Within r2SCAN+rVV10, Hf1 Na2 Se6 U2 [C2/m] is found to have a J_s of 0.23 T and a spin polarization P at the Fermi energy of 100 %. Ca1 Cl6 In1 Tl1 [P-31c] was studied in r2SCAN+rVV10, where its size of the Cl NMR quadrupolar coupling C_Q equals 20.6 MHz and its highest Cl NQR frequency equals 10.7 MHz. Co8 Nb1 [I4/mmm] was studied in r2SCAN, where its ε′(633 nm) equals 0.00 and its imaginary part of the relative permittivity at 633 nm equals 30. Within HSE06, RbK2TlI4 [P2/m] is found to have a calculated minimum direct band gap of 4.30 eV, a calculated band gap in the presence of spin-orbit coupling of 3.87 eV and a calculated smallest same-k valence-to-conduction gap with SOC of 3.90 eV. Within r2SCAN, Ag3RhF6 [C2/m] is found to have a 11 component of the elastic stiffness tensor in Voigt notation of 82.6 GPa, a 12 component of the elastic stiffness tensor in Voigt notation of 52.6 GPa, a 13 component of the elastic stiffness tensor in Voigt notation of 83.2 GPa, a 22 component of the elastic stiffness tensor in Voigt notation of 67.2 GPa, a 23 component of the elastic stiffness tensor in Voigt notation of 56.4 GPa and a 33 component of the elastic stiffness tensor in Voigt notation of 140 GPa. Ca2 Co1 Ga2 [C2/m] was studied in r2SCAN, where its 46 component of the elastic stiffness tensor in Voigt notation equals 0.9 GPa. Within r2SCAN+rVV10, La6 Pd1 Te5 [C2/m] is found to have a worst-axis ρ_0λ of 66.6 ×10⁻¹⁶ Ω m². Within r2SCAN, Ir5 La2 Zn5 [Pmmm] is found to have an ε_2 at 0.5 eV excluding the intraband (Drude) term of 58, an ε_2 at 0.75 eV excluding the intraband (Drude) term of 41, an ε_2 at 1 eV excluding the intraband (Drude) term of 38, an ε_2 at 1.25 eV excluding the intraband (Drude) term of 33, an ε_2 at 1.5 eV excluding the intraband (Drude) term of 31 and an ε_2 at 2 eV excluding the intraband (Drude) term of 18. Within r2SCAN+rVV10, Cd2 K1 P2 Rb1 [P-3m1] is found to have an E_hull of 13 meV/atom, a cohesive energy of 2.38 eV atom⁻¹ and a mass per unit volume of 4.03 g/cm³. Zr3TiAl8 [R3m] was studied in r2SCAN, where its ratio of absorption cross-section to particle volume for a small sphere suspended in water at wavelengths of 400 to 700 nm equals 12 μm²/μm³ and its ratio of absorption cross-section to particle volume for a small sphere suspended in water at wavelengths of 700 to 1350 nm equals 3.6 μm²/μm³. Within r2SCAN shifted to the HSE06 gap, LiTl3Zr3S8 [R-3m] is found to have an index of refraction at 589 nm for light polarized perpendicular to the c-axis of 3.06 and a refractive index along the c axis at 589 nm of 3.34. Fe2 Hf3 Zn1 [P4/mmm] was studied in r2SCAN, where its average Bader volume per Hf atom equals 14.8 Å^3, its average Bader volume per Fe atom equals 17.7 Å^3 and its average Bader volume per Zn atom equals 18.7 Å^3. Ag2GaSnTe4 [Fmm2] was studied in r2SCAN+rVV10, where its bulk modulus B_0 equals 40 GPa. Within HSE06, Be3 Cs2 S4 [Ibam] is found to have a calculated minimum direct band gap of 4.02 eV and a calculated band gap in the presence of spin-orbit coupling of 3.92 eV. Tutton salt Rb2Ni(SeO4)2·6H2O was studied in r2SCAN+U, where its size of the Ni NMR quadrupolar coupling C_Q equals 11.4 MHz, its highest Ni NQR frequency equals 5.76 MHz, its electric field gradient (EFG) V_zz at selenium nuclei equals -1.37 ×10²¹ V/m² and its asymmetry parameter η of the Se EFG tensor equals 0.85. Within r2SCAN, Ga8 Mg3 [Immm] is found to have a calculated E_gap of 0.00 eV. Within r2SCAN, K1 O3 Pd1 Pr1 [C2/m] is found to have a conduction-band effective mass of 0.52 m0. Within r2SCAN, Ba1 Ga1 Nd1 O4 [P212121] is found to have an E(VB) − E(VB−1) of 0.00 eV. Ag1 Sn1 Ti2 [P4/mmm] was studied in r2SCAN, where its worst-axis ρ_0λ equals 86.6 ×10⁻¹⁶ Ω m². CaSeO3 [P21/c] was studied in HSE06, where its calculated E_gap equals 5.66 eV. Within r2SCAN, Ca1 F1 Ge1 [R-3m] is found to have a mean atomic volume of 18.3 Å3/atom. NdMg3 [Fm-3m] was studied in r2SCAN, where its plasma frequency equals 4.35 eV, its root mean square (RMS) electron velocity on the Fermi surface equals 6.35 ×10⁵ m/s and its ρλ equals 16.6 ×10⁻¹⁶ Ω m². Au4 Sb1 [I4/m] was studied in r2SCAN, where its plasma frequency equals 5.59 eV, its root mean square (RMS) electron velocity on the Fermi surface equals 9.56 ×10⁵ m/s, its ρλ equals 15.7 ×10⁻¹⁶ Ω m², its smallest intraband plasma frequency equals 5.57 eV, its ω_p,max equals 5.62 eV and its product of resistivity and electron mean free path along the most favourable axis equals 15.1 ×10⁻¹⁶ Ω m². Ga1 Rh2 Sn1 [P4/mmm] was studied in r2SCAN, where its ε_2 at 0.5 eV excluding the intraband (Drude) term equals 48, its ε_2 at 0.75 eV excluding the intraband (Drude) term equals 45, its ε_2 at 1 eV excluding the intraband (Drude) term equals 37, its ε_2 at 1.25 eV excluding the intraband (Drude) term equals 23, its ε_2 at 1.5 eV excluding the intraband (Drude) term equals 18 and its ε_2 at 2 eV excluding the intraband (Drude) term equals 19.